When interstitial C near the interface of SiO2 on 4H-SiC(1-100) (5.1 Å into the amorphous SiO2 from interface 2, bonded to 1 O + 1 Si at charge +2, bonded to 1 O + 2 Si at charge -2, Fermi level at the VBM of 4H-SiC, against graphite) is calculated with r2SCAN (remark: one site in one model; includes a wider rearrangement of the stack; the defect moves or rebonds away from this site; not converged with the cell's size; not checked against measurements), the defect formation energy in charge state +2 is 2.52 eV.

We ran HSE06 on a Si vacancy near the interface of HfO2/SiO2 on Si0.75Ge0.25(001) strained to Si (1.6 Å into the Si0.75Ge0.25 from interface 4, the lower (001) face of Si0.75Ge0.25 against SiO2, at a site bonded to 4 Si, Fermi level at the VBM of Si0.75Ge0.25, against Si) (remark: one site in one model; includes a wider rearrangement of the stack; not converged with the cell's size; not checked against measurements) and found that its defect formation energy in charge state 0 is 2.49 eV.

When substitutional F on the O site in amorphous Ga-Zn-O (Ga:Zn = 1:1) (O site, first coordination shell in the undefected structure: 2 Ga (1.86, 1.87 Å) + 1 Zn (1.93 Å)) is calculated with HSE06 (relaxed in HSE06) (remark: a learned potential made the glass; not checked against measurements; one site in one model), the energy of reaction of ½F2 with the oxygen vacancy of charge 0 to give a filled site of charge +1 (Fermi level at the bottom of the conduction band, negative if energetically favourable) is -3.69 eV and the energy of reaction of ½F2 with the oxygen vacancy of charge +2 to give a filled site of charge +1 (Fermi level at the bottom of the conduction band, negative if energetically favourable) is -5.02 eV.

We ran harmonic transition-state theory on RPBE//rev-vdW-DF2 on the reaction SiH4* → SiH3* + H* on Si-terminated CoSi2(111) precovered with 0.7 iPr-dad per nm² (1.49 nm² cell, iPr-dad: 1,4-diisopropyl-1,4-diazabutadiene) (remark: DFT didn't follow the whole path) and found that its base-10 logarithm of the per-site reverse rate constant in s⁻¹ at 300 °C and unit coverages is 2.6 and its log10 of the reactive sticking probability at 300 °C, assuming no blocking by the layer is -6.7.

We ran optB86b-vdW on r2SCAN geometries on Y diffusion by exchange with a vacancy in TiC (Fm-3m, #225) (Ti sublattice, paired with V_Ti, rich limits at the elemental references or the onset of spontaneous vacancy formation, other compounds not considered) (remark: the same calculation in r2SCAN missed its lab check; an upper bound; a lower path may be missing; diffusion in real samples may be far faster) and found that its diffusion activation energy at the equilibrium vacancy concentration under Ti-rich conditions is 9.55 eV and its diffusion activation energy at the equilibrium vacancy concentration under C-rich conditions is 8.69 eV.

We ran r2SCAN+rVV10 on the band of the S-H stretch of hydrogen-bonded SH2 bonded to Zn (the higher in wavenumber of 2 such; one mode per cell) at the reacting site before the step S-H* + MoO2Cl2 → S-MoO2Cl* + HCl on ZnS(110) (B3 structure) with a partially dissociated H2S layer (1:1 with surface Zn, one-third present as SH + H) (1.2 nm² supercell) and found that its harmonic vibrational frequency is 2247 cm^-1 and its harmonic wavenumber with deuterium substituted for hydrogen is 1615 cm^-1.

When the Be–Ca complex (BeGa–CaGa) in wurtzite GaN (P63mc, #186) (charge -1, spin 1/2, about C1 symmetry, nucleus: Ga with 4 N at 1.92 to 1.96 Å, 1.96 Å from the atom with the most spin) is calculated with DD-PBE0 on HSE06 geometries, the net spin within the atom's Voronoi cell is -0.006 electrons.

When N2O* dissociation into N2* + O* on the Mo(110) surface at an acac coverage of 2.3 nm⁻² (1.75 nm² cell, acac: acetylacetonate) is calculated with rev-vdW-DF2 (remark: this method missed its lab check on clean surfaces' barriers; the layer rearranges into a higher form than its reference, and a lower one may exist; the layer has a lower arrangement that the search missed), the ETS − E(separately adsorbed products) is 2.96 eV.

When CdS (F-43m, #216) (sheared along [11-2] on (111), cell otherwise free to relax) is calculated with HSE06 on r2SCAN geometries (remark: the same calculation in r2SCAN missed its lab check; another distortion may set in much earlier), the ideal shear strength τ_max (estimated at the strain where the r2SCAN stress peaks) is 2.75 GPa.

When a slab model of the monoclinic ZrO2 (-111) surface (P21/c, free-standing, 6 cation layers) (clean, 1 Al in place of Zr plus 1 F in place of O per 44 Å² surface cell, dopants in the second cation layer) is calculated with PBEsol on r2SCAN+rVV10 geometries (remark: the same calculation in r2SCAN+rVV10 missed its lab check), the E(Al in the given layer) − E(Al at the film center) is -0.226 eV per Al.

When a Si atom (bonded to 2 N and 2 C) of intact adsorbed SiMe2(NMe2)2 on fluorinated monoclinic HfO2(001) surface with 7.6 bridging F atoms per nm² (surface coverage 0.95 nm⁻²) is calculated with r2SCAN ΔSCF on r2SCAN+rVV10 geometries (remark: its lab check passed, but had no case like this; one of several forms of this termination; the surface is metastable, as it has a lower form), the Si 2p3/2 binding energy (referenced to the vacuum level of the adsorbate-free surface, calibrated to one measured line) is 106.67 eV.

When a neutral Sn atom on Ga's site in clean GaAs(001)-β2(2×4) (2.55 nm² cell) is calculated with r2SCAN+rVV10 (remark: this method missed its lab check; the reference has a trapped carrier, so it depends on that one's depth), the segregation energy from layer 6 to a fourfold site in layer 2, negative if favored is -0.47 eV, the segregation energy from the sixth atomic layer to the second atomic layer (a threefold site), negative if favourable is -0.83 eV and the fourth-layer segregation energy, referenced to the sixth layer, negative if favourable is -0.36 eV.

We ran r2SCAN+rVV10 on the reaction O-SiH(NMe2)2* + H2O → O-Si(NMe2)2(OH)* + H2 (co-reactant's ligand exchange; following O-H* + SiH(NMe2)3 → O-SiH(NMe2)2* + HNMe2; the grafted Si is bonded to one O of the surface) on low-cristobalite SiO2(101) carrying 4.9 single (Q³) SiOH groups per 100 Å² (1.63 nm² surface cell) and found that its calculated gap between the highest occupied and lowest unoccupied levels of the unreacted thin slab (surface states included) is 4.43 eV, its calculated energy gap of the thin slab including surface states at the reaction's saddle point is 3.96 eV and its calculated thin-slab Eg including surface states after reaction and desorption of any gaseous byproduct is 4.39 eV.

We ran ωB97X-D3(BJ) on the transition state of the gas-phase silylation W((CH3)3CN)2(N(CH3)2)2 + Si2H6 → W((CH3)3CN)2(N(CH3)2)(SiH3) + SiH3N(CH3)2 (reaction path with 2S+1 = 1) and found that its r_W–N (breaking bond) is 2.18 Å, its order of the breaking tungsten-nitrogen bond from Mayer analysis is 0.50, its breaking Si-Si bond distance is 2.51 Å, its breaking-bond Si-Si bond order (Mayer) is 0.68, its forming W–Si bond length is 2.81 Å and its forming-bond W-Si Mayer BO is 0.47.

When the gas-phase protolysis Cu(dmap)2 + H2O2 → Cu(dmap)(OOH) + Hdmap (Hdmap: 1-dimethylamino-2-propanol, dmap: 1-dimethylamino-2-propoxide) is calculated with collision-limit rate theory on PBE0-D3(BJ)//ωB97X-D3(BJ) (remark: the same calculation in ωB97M-V missed its lab check on rates; no saddle was found, and the real rate may be far lower), the base-10 logarithm of an upper limit to the limiting high-pressure rate constant k∞ in cm³ molecule⁻¹ s⁻¹ at 100 °C is -15.8, the base-10 logarithm of an upper limit to the limiting high-pressure rate constant k∞ in cm³ molecule⁻¹ s⁻¹ at 200 °C is -13.9, the base-10 logarithm of an upper limit to the limiting high-pressure rate constant k∞ in cm³ molecule⁻¹ s⁻¹ at 300 °C is -12.7 and the base-10 logarithm of an upper limit to the limiting high-pressure rate constant k∞ in cm³ molecule⁻¹ s⁻¹ at 400 °C is -11.8.

We ran HSE06 ΔSCF on r2SCAN+rVV10 geometries on a C atom (bonded to O and Mo; one of 6 alike) of intact adsorbed Mo(CO)6 on TiO2(101) (anatase, clean surface) (surface coverage 0.86 nm⁻²) (remark: its lab check passed, but had no case like this) and found that its C 1s binding energy (referenced to the vacuum level of the adsorbate-free surface, calibrated to one measured line) is 293.64 eV.

We ran HSE06 on Li on Al's site next to Y on Al's site in wurtzite AlN (P63mc) (charge -1, spin 1/2, about Cs symmetry, nucleus: Al with 4 N at 1.87 to 1.90 Å, 3.09 Å from the atom with the most spin) and found that its ²⁷Al nuclear quadrupole coupling constant (NQCC) is -1.70 MHz, its EFG asymmetry parameter η is 0.08, its net spin within the atom's Voronoi cell is -0.001 electrons and its p contribution to the site's PAW-sphere spin magnetisation is -0.001 electrons.

When AlCl3 on Al3Ta(110) with Al termination and an F precoverage of 8.6 per nm² (1.4 nm² surface supercell) is calculated with RPBE//rev-vdW-DF2 (remark: a rough estimate, and no saddle; the path's top lies elsewhere), the E_pen through the adlayer (relative to the gas phase) is 1.86 eV.

When Sc on Hf's site in HfZrO4 (P21) (an ordered alloy) is calculated with r2SCAN with HSE06 band edges + a polaron self-interaction correction (remark: a charge may not be stable; this method missed its lab check on levels), the zero-phonon line for electron capture in charge state 0 is 4.80 eV, the structural relaxation energy after a defect of charge 0 captures an electron is 1.12 eV, the mean phonon energy of the q → q − 1 electron-capture transition with q = 0 is 53 meV, the HR factor S, lower limit (e⁻ capture, charge state 0) is 20.9, the classical barrier for nonradiative electron capture in the 0 charge state is 3.02 eV and the PL band width W(300 K) for electron capture by the 0 state is 0.65 eV.

We ran RPBE on r2SCAN geometries on Si diffusion by exchange with a vacancy in Mo2C (Pbcn, #60) (substituting for Mo, with an Mo vacancy partner, cell setting a < c < b) (remark: not checked against measurements) and found that its Eb(solute–vacancy), with Eb > 0 for attraction is 0.71 eV.

We ran r2SCAN+rVV10 on the etch reaction SnF4(s) + 2 CH3CN(g) → SnF4(CH3CN)2(g) of periodic bulk crystal of SnF4 (I4/mmm) and found that its ΔE_rxn per atom removed (overall reaction) is 0.67 eV.

We ran r2SCAN-D4/SMD//B3LYP-D4 on H3PO4-induced splitting of Si(OH)F2-OSiH3 (SiO2 model cluster) at its Si–O bond with H3O⁺ as co-reactant under aqueous conditions (associative route in 1 M pre-associated etchant with 3 extra explicit solvent waters) (remark: this method missed its lab check; the change with temperature is unreliable) and found that its lg(k/s⁻¹) per bond from Eyring theory at 80 °C and c(preassociated etchant) = 1 mol/L is 1.8 and its lg(k/s⁻¹) per bond from Eyring theory at 160 °C and c(preassociated etchant) = 1 mol/L is 1.9.

When the gas-phase dissociative ionization e⁻ + YPhCl2 → YPhCl + Cl⁺ + 2 e⁻ is calculated with ωB97M-V//ωB97X-D3(BJ) (remark: not checked against measurements), the Eth (thermochemical, 0 K) is 18.39 eV.

We ran r2SCAN-D4/SMD//B3LYP-D4 on the GeH(SiH3)2-SiH3 + ClO⁻ reaction in aqueous solution (Ge–Si bond oxidation, SiGe cluster model) (with 3 extra water molecules treated explicitly, 1 mol L⁻¹ etchant, oxidation via a multistep mechanism) (remark: this method missed its lab check; only the oxidant's O transfer was searched, and its Cl transfer may be much faster; ωB97M-V's barriers for Ge and SiGe are far above those from measured etch rates) and found that its Gibbs free energy of activation ΔG‡ at 25 °C for the greatest climb from the reactants or any previously reached minimum is 39.8 kJ mol⁻¹ and its base-10 logarithm of the per-bond Eyring rate in s⁻¹ at 25 °C and an etchant concentration of 1 mol L⁻¹ is 5.8.